DFT results

## diamond cubic Si (Fd-3m), Ge on Si's site next to a vacancy of Si, net spin 1 μB at charge -1 and 0 μB at charge -2, in a metastable form at charge -1
HSE06 results
transition level above valence band (-1/-2): 1.00 eV
transition level below conduction band (-1/-2): 0.14 eV

## free-standing 2H-MoTe2 monolayer with an Co interstitial inside the layer
r²SCAN+rVV10 + spin-orbit coupling results
remark: such values missed their lab check
transition level above valence band (0/-1): 0.81 eV
transition level below conduction band (0/-1): 0.22 eV
transition level relative to the vacuum level (0/-1): -4.13 eV
transition level above valence band (-1/-2): 1.94 eV
transition level below conduction band (-1/-2): -0.91 eV
transition level relative to the vacuum level (-1/-2): -3.00 eV

## monoclinic hafnia, Ti_Hf center
HSE06 results
remark: less sure for a partly filled d or f shell; the host's gap may be too narrow; this method missed its lab check
transition level above valence band (0/-1): 3.71 eV
transition level below conduction band (0/-1): 1.97 eV
transition level above valence band (-1/-2): 5.33 eV
transition level below conduction band (-1/-2): 0.36 eV

## monoclinic IGZO (P2/m), (V_In–Ga_Zn) defect complex, with its cations ordered, in its lowest form at each charge
HSE06 results
remark: not checked against measurements
transition level above valence band (-1/-2): 1.29 eV
pressure coefficient of the transition level's height above the valence band (-1/-2): -6 meV/GPa
pressure coefficient of the transition level's depth below the conduction band (-1/-2): 29 meV/GPa

## wurtzite GaN (P63mc), Pt on Ga's site, net spin 3 μB at charge 0 and 2 μB at charge -1
r2SCAN results
remark: this method missed its lab check
transition level above valence band (0/-1): 1.91 eV
transition level below conduction band (0/-1): 0.46 eV

## P_S in free-standing monolayer 1T-HfS2
HSE06 results
remark: a charge is only barely stable; such values missed their lab check
transition level above valence band (+2/+1): 0.04 eV
transition level below conduction band (+2/+1): 2.14 eV
transition level relative to the vacuum level (+2/+1): -7.01 eV

## h-boron nitride, Al_i center
G0W0 from r²SCAN + r²SCAN+rVV10 relaxation energies results
remark: a lower state may be missing; the host's gap may be too narrow; not converged with the cell's size; not checked against measurements
transition level above valence band (+1/0): 4.46 eV
transition level above valence band (0/-1): 4.97 eV

## 4H-silicon carbide (P63mc), H_i center, net spin 1 μB at charge 0 and 0 μB at charge -1, in a metastable form at charge -1
HSE06 results
remark: one charge is never the lowest (negative U)
transition level above valence band (0/-1): 1.24 eV
transition level below conduction band (0/-1): 1.90 eV

## Se_W in free-standing monolayer 2H-WSe2 under 4% biaxial tensile strain
r²SCAN+rVV10 + spin-orbit coupling results
remark: such values missed their lab check
transition level above valence band (+1/0): -0.21 eV
transition level below conduction band (+1/0): 1.17 eV
transition level relative to the vacuum level (+1/0): -5.47 eV
transition level above valence band (0/-1): 1.00 eV
transition level below conduction band (0/-1): -0.04 eV
transition level relative to the vacuum level (0/-1): -4.26 eV

## diamond-cubic germanium, V_Ge center, net spin 2 μB at charge -2 and 1 μB at charge -3
HISS results
remark: the spin is unsure; this method missed its lab check
transition level above valence band (-2/-3): 0.79 eV
transition level below conduction band (-2/-3): 0.28 eV

## N on O's site in amorphous In-Ga-Zn oxide (In:Ga:Zn = 5:1:3), at an O site originally bonded to Zn at 1.91 Å, Zn at 1.99 Å, In at 2.25 Å
r2SCAN results
remark: a learned potential made the glass; not checked against measurements, and a related check on crystals missed; one site in one model
transition level above valence band (+1/-1): 0.56 eV

## In substitutional at the S site of freestanding single-layer 2H-MoS2
HSE06 results
remark: such values missed their lab check
transition level above valence band (+1/0): 0.74 eV
transition level below conduction band (+1/0): 1.48 eV
transition level relative to the vacuum level (+1/0): -5.64 eV
transition level above valence band (0/-1): 1.74 eV
transition level below conduction band (0/-1): 0.48 eV
transition level relative to the vacuum level (0/-1): -4.64 eV

## tungstenite (tungsten disulphide) (P63/mmc), As_i center
HSE06 results
remark: a lower state may be missing; this method missed its lab check
transition level above valence band (+1/-1): 0.44 eV
transition level below conduction band (+1/-1): 1.15 eV

## H on S's site in free-standing monolayer 1T-PtS2
dielectric-dependent range-separated hybrid r²SCAN results
remark: such values missed their lab check
transition level above valence band (+1/0): 1.20 eV
transition level below conduction band (+1/0): 1.96 eV
transition level relative to the vacuum level (+1/0): -6.07 eV
transition level above valence band (0/-1): 2.03 eV
transition level below conduction band (0/-1): 1.13 eV
transition level relative to the vacuum level (0/-1): -5.24 eV

## alpha-stannous oxide, P_Sn center
HSE06 + a hydrogenic model with r²SCAN's band mass results
remark: an unsure finite-size correction; this method missed its lab check
transition level above valence band (+1/0): 0.33 eV
transition level below conduction band (+1/0): 0.01 eV

## α-aluminum oxide (R-3c), Au_i center, net spin 1 μB at charge +2 and 0 μB at charge +1
DD-r²SCAN results
remark: the same atoms are lower as another defect; it has rearranged away from the named sites
transition level above valence band (+2/+1): 3.90 eV
transition level below conduction band (+2/+1): 6.25 eV

## wurtzite aluminum nitride (P63mc), V_Al center, net spin 1 μB at charge -2 and 0 μB at charge -3, in a metastable form at charge -2
r2SCAN results
remark: this method missed its lab check
transition level above valence band (-2/-3): 2.32 eV
transition level below conduction band (-2/-3): 2.59 eV

## 2H-molybdenum diselenide (P63/mmc), Al_i center
G0W0 from r²SCAN + r²SCAN+rVV10 relaxation energies results
remark: a lower state may be missing; not converged with the cell's size; not checked against measurements
transition level above valence band (+2/+1): 0.18 eV

## β-silicon nitride, C_N center, in its lowest form at each charge
HSE06 results
remark: its two charges lie on unlike sites or axes; not checked against measurements
transition level above valence band (0/-1): 2.05 eV
pressure coefficient of the transition level's height above the valence band (0/-1): -3 meV/GPa
pressure coefficient of the transition level's depth below the conduction band (0/-1): 17 meV/GPa

## a vacancy of S beside a vacancy of S in the same plane in free-standing monolayer 1T-SnS2
rev-vdW-DF2 results
remark: the same atoms are lower as another defect; such values missed their lab check
transition level above valence band (0/-1): 1.77 eV
transition level below conduction band (0/-1): -0.29 eV
transition level relative to the vacuum level (0/-1): -5.18 eV

## chlorine atom replacing sulfur in a free-standing GaS monolayer
dielectric-dependent range-separated hybrid r²SCAN results
remark: such values missed their lab check
transition level above valence band (+1/0): 2.67 eV
transition level below conduction band (+1/0): 1.63 eV
transition level relative to the vacuum level (+1/0): -4.67 eV
transition level above valence band (0/-1): 3.00 eV
transition level below conduction band (0/-1): 1.30 eV
transition level relative to the vacuum level (0/-1): -4.34 eV

## orthorhombic germanium monoselenide, La_Ge center
r²SCAN+rVV10 with HSE06 band edges + a hydrogenic model with r²SCAN's band mass results
remark: less sure for a partly filled d or f shell; this method missed its lab check
transition level above valence band (+1/0): 1.35 eV
transition level below conduction band (+1/0): 0.01 eV

## ferroelectric orthorhombic zirconium dioxide, Cd_Zr center
G0W0 from r²SCAN + r²SCAN relaxation energies results
remark: a charge may not be stable; the host's gap may be too narrow; the carriers probably lie mostly on the host's atoms; not converged with the cell's size; not checked against measurements
transition level above valence band (0/-1): 1.33 eV
transition level above valence band (-1/-2): 0.72 eV

## one F adatom on unsupported puckered single-layer GeS
HSE06 results
remark: such values missed their lab check
transition level above valence band (+1/-1): 1.12 eV
transition level below conduction band (+1/-1): 1.34 eV
transition level relative to the vacuum level (+1/-1): -4.47 eV